Calculated properties

Task: estimate the DFT-PBEsol result for a 2D sheet of Zr3Cl4F2 (+1.5% uniaxial strain in its plane, at right angles to a shortest lattice vector).
Answer: electron affinity χ 2.93 eV

Task: estimate the DFT-r2SCAN result for a 2D sheet of Mo2S3Te (+3% biaxial strain in its plane).
Answer: electron affinity χ 4.54 eV

Task: estimate the DFT-PBE result for a 2D sheet of chromium sulfide bromide (+2.4% uniaxial strain in its plane, at right angles to a shortest lattice vector, other dimensions held).
Answer: electron affinity χ 5.54 eV

Task: estimate the vdW-DF2 result for a 2D sheet of tin monosulfide (on the lattice of PbS).
Answer: electron affinity χ 3.33 eV

Task: estimate the DFT-PBE result for a 2D sheet of Bi2Sb4Te9 (+2% biaxial strain in its plane).
Answer: electron affinity χ 4.70 eV

Q: What does DFT-PBEsol give for a 2D sheet of SnSiS2Se2 (+3% biaxial strain in its plane) (remark: doubtful)?
A: The electron affinity χ is 6.06 eV.

Task: estimate the optB88-vdW result for a sheet of VReS4 (+3% uniaxial strain along a shortest lattice vector).
Answer: electron affinity χ 4.75 eV

Q: What does HSE06@PBE give for a 2D sheet of SnSSe (remark: doubtful)?
A: The electron affinity χ is 5.23 eV.

Q: What does DFT-PBEsol give for a 2D sheet of InSbSe2Te (on the lattice of BiSbSe2Te) (remark: doubtful)?
A: The electron affinity χ is 5.03 eV.

Task: estimate the DFT-PBE result for a 2D sheet of thallium gallium disulfide (on the lattice of TlGaSe2) (remark: doubtful).
Answer: electron affinity χ 4.93 eV

Q: What does RPBE give for a 2D sheet of Sc2As2SeS3Te2 (on the lattice of Sc2Sb2SeS3Te2) (remark: doubtful)?
A: The electron affinity χ is 4.75 eV.

Task: estimate the rVV10 result for a 2D sheet of Sn2PtS3Se3 (remark: doubtful).
Answer: electron affinity χ 4.77 eV

Task: estimate the LAK result for a sheet of MgAl2H8.
Answer: electron affinity χ 2.85 eV

Q: What does RPBE give for a 2D sheet of SnPt3S2Se6?
A: The electron affinity χ is 4.33 eV.

Task: estimate the r2SCAN+rVV10 result for a 2D sheet of cadmium iodide.
Answer: electron affinity χ 3.46 eV

Task: estimate the DFT (LDA) result for a sheet of BiInSTe2 (remark: doubtful).
Answer: electron affinity χ 4.61 eV